Simulation summary

With DFT-PBEsol, we obtain for Mo4GaTe4S4 (I-4m2) a DOS within ~0.4 eV of EF of 0.606 states/eV per atom, an electron spin polarization in an energy window around EF of -5.90 % and a highest spin moment of any atom of 0.123 μ_B.

With optB88-vdW, we obtain for iridium on the indium site in Nb₃In (Pm-3n) (1/8 substitution) a DOS within ~0.4 eV of EF of 1.192 states/eV per atom.

With r²SCAN+D3(BJ), we obtain for Ca substituting for Nb in Nb3Te4 (P63/m) (1 in 12) a DOS within ~0.4 eV of EF of 0.403 states/eV per atom.

With DFT-PBEsol, we obtain for a neutral vacant zinc site in Sc₃ZnO (Pm-3m) (40-atom supercell) a DOS within ~0.4 eV of EF of 0.666 states/eV per atom.

Calculations on Pb substituting for Ni in γ′-Ni3Al (Pm-3m) (16.7% Pb) with HSEsol yield a DOS within ~0.4 eV of EF of 0.298 states/eV per atom, an electron spin polarization in an energy window around EF of 9.35 %, a total spin moment per cell of 0.581 μ_B and a highest spin moment of any atom of 0.493 μ_B.

With DFT-HSE06, we obtain for PdPt₄Ag₃ (Amm2) a DOS within ~0.4 eV of EF of 0.543 states/eV per atom.

Calculations on lead on the germanium site in MnCoGe (P6₃/mmc) (1/12 substitution) with DFT-r2SCAN yield a DOS within ~0.4 eV of EF of 0.460 states/eV per atom, an electron spin polarization in an energy window around EF of -13.57 %, a total spin moment per cell of 52.69 μ_B and a highest spin moment of any atom of 3.678 μ_B.

Calculations on a neutral vacant niobium site in Nb₂Pd₉Zn (P4/mmm) (24-atom supercell) with DFT-PBEsol yield a DOS within ~0.4 eV of EF of 0.683 states/eV per atom.

With DFT-r2SCAN, we obtain for indium on the antimony site in Zr₆PtSb₂ (P31m) (1/12 substitution) a DOS within ~0.4 eV of EF of 0.710 states/eV per atom.

Calculations on neutral antisite germanium on the indium sublattice (site 2 of 2) in In₂SnGeTe₄ (P2/m) (32-atom supercell) with HISS yield a DOS within ~0.4 eV of EF of 0.307 states/eV per atom.

Calculations on As substituting for P in BaCu2P4 (Fddd) (1 in 24) with DFT-HSE06 yield a DOS within ~0.4 eV of EF of 0.061 states/eV per atom.

Calculations on a neutral B interstitial in LaAg6Al6 (C2/m) (26-atom cell) with DFT-HSE06 yield a DOS within ~0.4 eV of EF of 0.238 states/eV per atom.

With HSE12s, we obtain for gallium on the zinc site in ordered Mg₀.₅Zn₀.₅Ni₂ (F-43m) (1/4 substitution) a DOS within ~0.4 eV of EF of 0.571 states/eV per atom.

With DFT-PBEsol, we obtain for Hf₃Pt₂NiAl₃ (P-62m) a DOS within ~0.4 eV of EF of 0.371 states/eV per atom, a VRH shear modulus G of 82.85 GPa, a VRH-averaged elastic modulus E of 213.7 GPa, an elastic tensor component C11 of 275.8 GPa, an elastic tensor component C12 of 102.0 GPa and an elastic tensor component C13 of 137.8 GPa.

Calculations on Zr₃Fe (Cmcm) with DFT-HSE06 yield a DOS within ~0.4 eV of EF of 0.924 states/eV per atom.

Calculations on a neutral vacant copper site in MnAu₅Cu (P4/mmm) (28-atom supercell) with vdW-DF-cx yield a DOS within ~0.4 eV of EF of 0.326 states/eV per atom, an electron spin polarization in an energy window around EF of -18.47 %, a total spin moment per cell of 18.66 μ_B and a highest spin moment of any atom of 4.208 μ_B.